crystal & space group & system & theory & remark & result \\
\hline
TlAuCdS$_{2}$ & #13 & - & evGW@r2SCAN & - & calculated smallest direct gap 2.272 eV \\
TiNbN$_{2}$ & #123 & +1.6% equibiaxial strain in (001) & vdW-DF-cx & - & volume 10 Å³ per atom \\
Sr$_{4}$N$_{2}$HBr & #166 & - & LAK & doubtful & hole mass (harmonic mean over directions) 5.344 m_e \\
ZrO2 & - & sheet & HSE06 hybrid DFT & - & electron affinity 2.8 eV \\
Lu2IrCo & P4/mmm & - & DFT-LDA & - & energy of formation -0.6 eV per atom \\
Bi$_{4}$SSe$_{3}$Te$_{2}$ & #160 & - & r2SCAN+rVV10 & - & mean electron mass 0.16 electron masses \\
In2Ga3P4As & Cm & at 6 GPa & r2SCAN meta-GGA & doubtful & mean electron mass 0.33 electron masses \\
Cs$_{2}$IrBr$_{5}$ & #123 & - & r2SCAN meta-GGA & - & net moment 0.0 μB per atom \\
Nb$_{4}$WSe$_{10}$ & #160 & -1.5% equibiaxial strain in (0001) & r2SCAN+rVV10 & - & lattice constant a 3.380 Å; lattice constant c 97.00 Å; density 6.983 g/cm³; mean distance to the nearest neighbour 2.575 Å; shortest distance from W to its first shell of neighbours 2.545 Å; longest distance from W to its first shell of neighbours 2.546 Å \\
Au$_{4}$AgCuAl$_{2}$ & #166 & - & vdW-DF3-opt1 & doubtful: it includes the strain energy of another functional's geometry & energy of formation -0.2 eV per atom \\
LaAuO$_{3}$ & #40 & lattice parameters set to LaCuO$_{3}$ values & r2SCAN0 & - & calculated smallest direct gap 4.640 eV \\
In$_{2}$CS & #122 & uniaxial [110] strain of +3% & GGA-PBEsol & - & onset of strong absorption (10 per μm) 2.200 eV; reflectance at 589 nm 29.96 %; refractive index at 589 nm 3.362; extinction coefficient at 589 nm 0.419; refractive index at 193 nm 1.719; extinction coefficient at 193 nm 1.947 \\